{"compound": "orthorhombic barium gold tin sulfide (BaAu₂SnS₄)", "space_group": "C222₁", "system": "at T = 300 K", "method": "r2SCAN+rVV10", "lattice thermal conductivity [W/m-K]": 1.2, "lattice thermal conductivity κ_pure of isotopically pure material [W/m-K]": 1.2, "lattice thermal conductivity κL for 100 nm grains [W/m-K]": 0.87, "thermal diffusivity α (lattice only) [mm²/s]": 0.80, "CV/V [MJ/(m³ K)]": 1.52, "anharmonic linewidth/frequency (heat-capacity-weighted, %)": 2.4}
{"compound": "monoclinic BaAsSe₃", "space_group": "P2₁/c", "system": "at T = 600 K", "method": "r2SCAN+rVV10", "a-axis lattice thermal conductivity [W/m-K]": 0.50, "lattice thermal conductivity along [010] [W/m-K]": 0.47, "lattice thermal conductivity along the c axis [W/m-K]": 0.63}
{"compound": "Ba2ZnSi2S7", "space_group": "C2/c", "system": "at 600 K", "method": "r2SCAN+rVV10", "a-axis lattice thermal conductivity [W/m-K]": 1.1, "lattice thermal conductivity along [010] [W/m-K]": 1.0, "lattice thermal conductivity along the c axis [W/m-K]": 1.2}
{"compound": "Gd2Si2O7", "space_group": "P41212", "system": "at 600 K", "method": "DFT-r2SCAN", "lattice thermal conductivity [W/m-K]": 2.5, "lattice thermal conductivity κ_pure of isotopically pure material [W/m-K]": 2.5, "lattice thermal conductivity κL for 100 nm grains [W/m-K]": 2.0, "thermal diffusivity α (lattice only) [mm²/s]": 0.85, "CV/V [MJ/(m³ K)]": 2.92, "anharmonic linewidth/frequency (heat-capacity-weighted, %)": 3.1}
{"compound": "rhombohedral magnesium chromium titanium sulfide (Mg₂Cr₃TiS₈)", "space_group": "R3̄m", "system": "at T = 600 K", "method": "DFT-r2SCAN", "a-axis lattice thermal conductivity [W/m-K]": 6.2, "lattice thermal conductivity along [010] [W/m-K]": 6.2, "lattice thermal conductivity along the c axis [W/m-K]": 6.0}
{"compound": "CaLaGaO4", "space_group": "Pnma", "system": "at 600 K", "method": "DFT-r2SCAN", "lattice thermal conductivity [W/m-K]": 3.4, "lattice thermal conductivity κ_pure of isotopically pure material [W/m-K]": 3.4, "lattice thermal conductivity κL for 100 nm grains [W/m-K]": 2.5, "thermal diffusivity α (lattice only) [mm²/s]": 1.3, "CV/V [MJ/(m³ K)]": 2.52, "anharmonic linewidth/frequency (heat-capacity-weighted, %)": 3.5}
{"compound": "triclinic lithium vanadium chloride (LiVCl₄)", "space_group": "P1̄", "system": "at T = 300 K", "method": "r2SCAN+U+rVV10", "lattice thermal conductivity [W/m-K]": 3.2, "lattice thermal conductivity κ_pure of isotopically pure material [W/m-K]": 3.2, "lattice thermal conductivity κL for 100 nm grains [W/m-K]": 2.7, "thermal diffusivity α (lattice only) [mm²/s]": 1.8, "CV/V [MJ/(m³ K)]": 1.81, "anharmonic linewidth/frequency (heat-capacity-weighted, %)": 4.6}
{"compound": "tetragonal plutonium fluoride (PuF₅)", "space_group": "I4/m", "system": "at T = 300 K", "method": "r2SCAN+rVV10", "lattice thermal conductivity [W/m-K]": 1.8, "lattice thermal conductivity κ_pure of isotopically pure material [W/m-K]": 1.8, "lattice thermal conductivity κL for 100 nm grains [W/m-K]": 1.6, "thermal diffusivity α (lattice only) [mm²/s]": 0.74, "CV/V [MJ/(m³ K)]": 2.41, "anharmonic linewidth/frequency (heat-capacity-weighted, %)": 7.2}
{"compound": "trigonal barium hafnium tin oxide (Ba₃HfSn₂O₉)", "space_group": "P3̄m1", "system": "at T = 600 K", "method": "DFT-r2SCAN", "a-axis lattice thermal conductivity [W/m-K]": 3.7, "lattice thermal conductivity along [010] [W/m-K]": 3.7, "lattice thermal conductivity along the c axis [W/m-K]": 3.6}
{"compound": "trigonal Gd₂CF₂", "space_group": "P3̄m1", "system": "at T = 600 K", "method": "DFT-r2SCAN", "a-axis lattice thermal conductivity [W/m-K]": 3.3, "lattice thermal conductivity along [010] [W/m-K]": 3.3, "lattice thermal conductivity along the c axis [W/m-K]": 2.1}
{"compound": "CaGeSe2", "space_group": "Pmn21", "system": "at 300 K", "method": "r2SCAN+rVV10", "a-axis lattice thermal conductivity [W/m-K]": 2.1, "lattice thermal conductivity along [010] [W/m-K]": 0.83, "lattice thermal conductivity along the c axis [W/m-K]": 1.9}
{"compound": "orthorhombic barium platinum sulfide (Ba₃PtS₂)", "space_group": "Immm", "system": "at T = 600 K", "method": "r2SCAN+rVV10", "a-axis lattice thermal conductivity [W/m-K]": 1.6, "lattice thermal conductivity along [010] [W/m-K]": 2.0, "lattice thermal conductivity along the c axis [W/m-K]": 1.6}
{"compound": "tetragonal nickel platinum hafnium oxide (NiPtHfO₆)", "space_group": "P4₂nm", "system": "at T = 300 K", "method": "r2SCAN+U", "a-axis lattice thermal conductivity [W/m-K]": 7.0, "lattice thermal conductivity along [010] [W/m-K]": 7.0, "lattice thermal conductivity along the c axis [W/m-K]": 6.4}
{"compound": "orthorhombic barium magnesium arsenide (Ba₂MgAs₂)", "space_group": "Cmc2₁", "system": "at T = 600 K", "method": "r2SCAN+rVV10", "a-axis lattice thermal conductivity [W/m-K]": 1.4, "lattice thermal conductivity along [010] [W/m-K]": 0.75, "lattice thermal conductivity along the c axis [W/m-K]": 1.0}
{"compound": "monoclinic intermetallic BaMg₃Sn₂", "space_group": "C2/m", "system": "at T = 300 K", "method": "DFT-r2SCAN", "remark": "metallic, and in good metals electrons carry most of the heat; the lattice part leaves out scattering by electrons, so may be too high", "a-axis lattice thermal conductivity [W/m-K]": 1.9, "lattice thermal conductivity along [010] [W/m-K]": 2.5, "lattice thermal conductivity along the c axis [W/m-K]": 1.6}
{"compound": "demicheleite-(Br) (BiSBr)", "space_group": "Pnma", "system": "at 300 K", "method": "r2SCAN+rVV10", "lattice thermal conductivity [W/m-K]": 1.2, "lattice thermal conductivity κ_pure of isotopically pure material [W/m-K]": 1.2, "lattice thermal conductivity κL for 100 nm grains [W/m-K]": 0.96, "thermal diffusivity α (lattice only) [mm²/s]": 0.83, "CV/V [MJ/(m³ K)]": 1.44, "anharmonic linewidth/frequency (heat-capacity-weighted, %)": 2.7}
{"compound": "ZnAl2TeSe3", "space_group": "P1", "system": "at 600 K", "method": "r2SCAN+rVV10", "a-axis lattice thermal conductivity [W/m-K]": 3.7, "lattice thermal conductivity along [010] [W/m-K]": 3.7, "lattice thermal conductivity along the c axis [W/m-K]": 4.4}
{"compound": "rhombohedral ScGa(BO₃)₂", "space_group": "R3̄", "system": "at T = 600 K", "method": "DFT-r2SCAN", "lattice thermal conductivity [W/m-K]": 7.0, "lattice thermal conductivity κ_pure of isotopically pure material [W/m-K]": 7.1, "lattice thermal conductivity κL for 100 nm grains [W/m-K]": 5.5, "thermal diffusivity α (lattice only) [mm²/s]": 1.9, "CV/V [MJ/(m³ K)]": 3.76, "anharmonic linewidth/frequency (heat-capacity-weighted, %)": 2.5}
{"compound": "LuTa7O19", "space_group": "P-6c2", "system": "at 300 K", "method": "DFT-r2SCAN", "lattice thermal conductivity [W/m-K]": 1.8, "lattice thermal conductivity κ_pure of isotopically pure material [W/m-K]": 1.8, "lattice thermal conductivity κL for 100 nm grains [W/m-K]": 1.6, "thermal diffusivity α (lattice only) [mm²/s]": 0.70, "CV/V [MJ/(m³ K)]": 2.53, "anharmonic linewidth/frequency (heat-capacity-weighted, %)": 5.2}
{"compound": "ilmenite-type MgGeO₃", "space_group": "R3̄", "system": "at T = 300 K", "method": "DFT-r2SCAN", "a-axis lattice thermal conductivity [W/m-K]": 18, "lattice thermal conductivity along [010] [W/m-K]": 18, "lattice thermal conductivity along the c axis [W/m-K]": 14}
{"compound": "orthorhombic barium indium oxide (Ba₄In₆O₁₃)", "space_group": "Iba2", "system": "at T = 300 K", "method": "DFT-r2SCAN", "lattice thermal conductivity [W/m-K]": 1.6, "lattice thermal conductivity κ_pure of isotopically pure material [W/m-K]": 1.6, "lattice thermal conductivity κL for 100 nm grains [W/m-K]": 1.3, "thermal diffusivity α (lattice only) [mm²/s]": 0.72, "CV/V [MJ/(m³ K)]": 2.22, "anharmonic linewidth/frequency (heat-capacity-weighted, %)": 4.2}
{"compound": "tetragonal cobalt gallium rhodium oxide (CoGaRhO₄)", "space_group": "P4₁22", "system": "at T = 600 K", "method": "r2SCAN+U", "a-axis lattice thermal conductivity [W/m-K]": 14, "lattice thermal conductivity along [010] [W/m-K]": 14, "lattice thermal conductivity along the c axis [W/m-K]": 15}
{"compound": "Ru3Sn7", "space_group": "Im-3m", "system": "at 600 K", "method": "DFT-r2SCAN", "remark": "metallic, and in good metals electrons carry most of the heat; the lattice part leaves out scattering by electrons, so may be too high", "lattice thermal conductivity [W/m-K]": 1.9, "lattice thermal conductivity κ_pure of isotopically pure material [W/m-K]": 1.9, "lattice thermal conductivity κL for 100 nm grains [W/m-K]": 1.5, "thermal diffusivity α (lattice only) [mm²/s]": 0.94, "CV/V [MJ/(m³ K)]": 1.98, "anharmonic linewidth/frequency (heat-capacity-weighted, %)": 3.4}
{"compound": "Ca2MgSbAs", "space_group": "Cmc21", "system": "at 600 K", "method": "r2SCAN+rVV10", "a-axis lattice thermal conductivity [W/m-K]": 2.0, "lattice thermal conductivity along [010] [W/m-K]": 1.2, "lattice thermal conductivity along the c axis [W/m-K]": 1.4}